First-principles data

With r2SCAN, we obtain for tetragonal Rh2PtAl3 (P4/mmm) (constrained to the Rh2CuAl3 lattice) a density of states within about 0.2 eV of the Fermi level of 0.425 states/eV per atom, a Drude plasma energy (mean over directions) of 5.564 eV, a Drude plasma energy (in the basal plane) of 5.377 eV, a Drude plasma energy (along c) of 5.920 eV, a resistivity times mean free path, ρλ (mean over directions) of 10.47 10⁻¹⁶ Ω m² and a resistivity times mean free path, ρλ (in the basal plane) of 11.76 10⁻¹⁶ Ω m².

Calculations on tetragonal CoPtNi2GeSi (P4mm) with r2SCAN yield a lattice constant a of 3.488 Å, a lattice constant c of 6.070 Å, a density of 10.61 g/cm³, a mean distance to the nearest neighbour of 2.318 Å and a mean distance from Co to its 13 nearest neighbours of 2.762 Å.

With r²SCAN+rVV10, we obtain for tetragonal SnSe (I4/mmm) (2 GPa) a lattice constant a of 4.168 Å, a lattice constant c of 12.37 Å, a density of 6.111 g/cm³ and a mean distance to the nearest neighbour of 2.720 Å. Measurements on SnSe (orthorhombic distorted rock salt, Pnma) at ambient pressure find a density of 6.18 g/cm³ (300 K).

Calculations on tetragonal MoPtO4 (I4_1md) with PBEsol yield a density of states within about 0.4 eV of the Fermi level of 0.581 states/eV per atom, a shear modulus (Hill average) of 60.69 GPa, a Young's modulus (Hill average) of 167.1 GPa, an elastic constant C11 of 365.5 GPa, an elastic constant C12 of 56.33 GPa and an elastic constant C13 of 200.8 GPa.

With PBEsol, we obtain for rhombohedral In3Al2N3Sb2 (R3m) a formation energy of -0.06 eV per atom.

With HSEsol, we obtain for trigonal GeRu2O6 (P-31m) (remark: doubtful) a volume of 9.6 Å³ per atom.

Calculations on RbNa2NbO4 (I-42m) with r2SCAN yield a bulk modulus of 43 GPa.

With HSE06, we obtain for rhombohedral RbHS (R3m) (3 GPa) a calculated band gap of 4.57 eV.